Computed values

At the r2SCAN meta-GGA level, interstitial H in amorphous InGaZnO4 of low density (5.24 g/cm³) (charge +1, as a hydroxyl whose O is bonded to Zn at 2.00 Å, Zn at 2.06 Å, Zn at 2.11 Å, with the next O 1.75 Å from H) (remark: a learned potential made the glass; this method's wavenumbers just missed their lab check) shows a harmonic O–H bond-stretching wavenumber of 3266 cm-1, an O–H bond length of 0.988 Å and a q<sub>Bader</sub>(H) of 0.61 e.